{"formula": "Hf2TaNbGe2", "sg": "Immm", "case": "Ti substituting for Hf, 1 in 10", "xc": "hybrid DFT (HSE06)", "remark": "doubtful: it includes the strain energy of another functional's geometry", "substitution energy [eV]": 0.51}
{"formula": "CsInVCl6", "sg": "P312", "xc": "DFT (PBEsol)", "remark": "not the ground state", "maximum atom-resolved spin moment [μ_B]": 2.387}
{"formula": "Ti3CuAl2", "sg": "P2/m", "xc": "vdW-DF3-opt2", "computed E_gap [eV]": 0.00}
{"formula": "ScBiO3(010)", "sg": "P2_1/c", "case": "11.1 Å thin film", "xc": "HSEsol+SOC", "computed E_gap [eV]": 2.99}
{"formula": "CsSmS2", "sg": "P6_3/mmc", "xc": "DFT (r2SCAN)", "mean density of states in a window of roughly ±0.4 eV centred on EF [states/eV per atom]": 0.606, "DOS spin polarization near EF [%]": 99.02, "maximum atom-resolved spin moment [μ_B]": 5.163}
{"formula": "Ti2B", "sg": "C2/m", "xc": "DFT (r2SCAN)", "heat of formation [eV atom⁻¹]": -0.58}
{"formula": "Cs2AgPbBr3Cl3", "sg": "Fmm2", "xc": "SevenNet-0 (machine-learned potential)", "cell volume per atom [A^3/atom]": 35.3}
{"formula": "MgIr8", "sg": "I4/mmm", "xc": "SevenNet-0 (machine-learned potential)", "lowest ω_opt(Γ) (< 0 if imaginary) [cm-1]": 23.99}
{"formula": "Hf3Zr2CN4", "sg": "R3m", "xc": "DFT (PBEsol)", "mean density of states in a window of roughly ±0.4 eV centred on EF [states/eV per atom]": 0.282}
{"formula": "Sc3Se2S(001)", "sg": "Immm", "case": "22.8 Å thin film", "xc": "DFT (LDA)", "mean density of states in a window of roughly ±0.2 eV centred on EF [states/eV per atom]": 0.526}
{"formula": "RuCrO4", "sg": "Cmmm", "xc": "DFT (r2SCAN)", "remark": "doubtful", "net magnetic moment μ [μB/atom]": 0.28}
{"formula": "Rb2PuO2Cl4", "sg": "C2/m", "case": "substitutional nitrogen on the oxygen site (N_O), x_N = 12.5%", "xc": "hybrid DFT (HSE06)", "remark": "doubtful", "computed max. energy gap near EF [eV]": 2.344, "computed HOMO-LUMO energy gap ΔEHL [eV]": 2.344}